Simulation summary

Task: estimate the r²SCAN result for rhombohedral Sn3CSi (R3m).
Answer: mean atomic volume 23.6 Å³ per atom